[r2SCAN meta-GGA] Gd5O4(SeO3)2Br3 (C2/m, #12): root-mean-square displacement of gadolinium atoms along a at 298 K = 0.076 Å, rms vibrational amplitude of Gd in the b direction at 298 K = 0.079 Å, square root of the c-axis mean-square displacement (MSD) of Gd at 298 K = 0.086 Å, root-mean-square displacement of selenium atoms along a at 298 K = 0.078 Å, rms vibrational amplitude of Se in the b direction at 298 K = 0.092 Å, square root of the c-axis mean-square displacement (MSD) of Se at 298 K = 0.084 Å
[r²SCAN+U] ScZrMoO6 (P4_2nm, #102): square root of the c-axis mean-square displacement (MSD) of O at 298 K = 0.072 Å, square root of the mean-square displacement (MSD) of O along an axis normal to c at 298 K = 0.081 Å